- 3C-SiC (#216), Rh replacing Si (Rh_Si), 3C polytype, charge 0, spin 1/2, about C3v symmetry, nucleus: C with 3 Si at 1.87 to 1.89 Å and 1 Rh at 1.99 Å, 1.99 Å from the atom with the most spin, mean of 3 alike: PBEsol on HSE06 geometries carbon-13 contact hyperfine coupling -1.82 MHz, anisotropic ¹³C HFC A_aniso (A∥ = A_iso + 2A_aniso) 1.98 MHz, net spin within the atom's Voronoi cell 0.024 electrons
- diamond (C), Sn–vacancy complex (Sn_C–V_C), charge -1, spin 1/2, about C2h symmetry, nucleus: C with 3 C at 1.51 to 1.52 Å and 1 Sn at 2.09 Å, with the most spin, mean of 4 alike: DD-PBE0 on HSE06 geometries carbon-13 contact hyperfine coupling 64.7 MHz, anisotropic ¹³C HFC A_aniso (A∥ = A_iso + 2A_aniso) 22.3 MHz, net spin within the atom's Voronoi cell 0.188 electrons